{"compound": "SrLa3Rh8", "space_group": "R3m", "system": "neutral Rh vacancy (site 1 of 4), 36-atom cell, from the pure elements", "method": "DFT-HSE06", "remark": "doubtful: it includes the strain energy of another functional's geometry", "formation energy [eV]": 1.88}
{"compound": "AgGaSc", "space_group": "P6̄m2, no. 187", "system": "neutral interstitial hydrogen, 36-atom supercell, referenced to the pure elements", "method": "DFT-PBEsol", "formation energy [eV]": 0.07}
{"compound": "Pb5CdS6", "space_group": "C2/m", "system": "(010) surface, 12.3 Å film", "method": "DFT (LDA)", "remark": "doubtful: it includes the strain energy of another functional's geometry", "γ_surf [J m-2]": 0.50}
{"compound": "BiSiTe₃", "system": "neutral silicon antisite on the bismuth site in a sheet, periodic cell with 30 atoms", "method": "DFT-HSE06", "ionisation energy [eV]": 5.11}
{"compound": "2H-YCuO2", "space_group": "P63/mmc", "system": "(11-20) surface, 8.8 Å film", "method": "HISS", "electron affinity [eV]": 1.28}
{"compound": "Cr₃VW₂", "space_group": "P4/mmm, no. 123", "system": "(110) surface, 4.2 Å thin film", "method": "DFT-HSE06", "remark": "doubtful: it includes the strain energy of another functional's geometry", "γ_surf [J m-2]": 3.67}
{"compound": "LiC₂HO₂", "space_group": "P1̄, no. 2", "system": "sulfur-on-oxygen substitution (site 2 of 2), 1 out of 16", "method": "DFT-HSE06", "remark": "doubtful: the cell isn't fully relaxed", "calculated max. energy gap near E_F [eV]": 3.025, "calculated occupied-unoccupied gap [eV]": 3.025}
{"compound": "ScAgSn2Se4", "space_group": "P2/m", "system": "Co substituting for Ag, 1 in 4", "method": "PBEsol+DMFT", "largest screened d-shell local moment in the paramagnetic phase [μ_B]": 1.911, "maximum instantaneous local moment of a d shell [μ_B]": 1.993}
{"compound": "ThZn₄", "space_group": "I4/mmm, no. 139", "system": "aluminum-on-zinc substitution (4-fold site), 1 out of 20", "method": "PET-OMat-S (machine-learned potential)", "energy of substitution [eV]": -0.40}
{"compound": "Y2Sc3GaN6", "space_group": "C2/m", "system": "(100) surface, 20.6 Å film", "method": "rVV10", "remark": "doubtful: it includes the strain energy of another functional's geometry", "γ_surf [J m-2]": 1.12}
{"compound": "Al₄Cu₂Ir₂Ru", "space_group": "I4̄m2, no. 119", "system": "(100) surface, 4.0 Å thin film", "method": "DFT-HSE06", "remark": "doubtful: it includes the strain energy of another functional's geometry", "γ_surf [J m-2]": 0.85}
{"compound": "GePd₄SnZn₂", "space_group": "P4/mmm, no. 123", "system": "neutral zinc monovacancy (8-fold site), periodic cell with 32 atoms", "method": "DFT-r2SCAN", "mean outward displacement of first-shell atoms from the defect site [angstrom]": 0.000, "maximum atomic displacement in the host lattice [angstrom]": 0.056}